{"formula": "WTi2C2Si", "sg": "P6_3mc", "xc": "rSCAN", "formation energy from the elements [eV/atom]": -0.7}